{"compound": "tetragonal TmMn2Ge2", "space_group": "#139", "method": "PBEsol+DMFT", "max. long-lived d moment (PM state) [Bohr magnetons]": 2.195, "instantaneous d-shell moment (maximum over sites) [Bohr magnetons]": 2.774}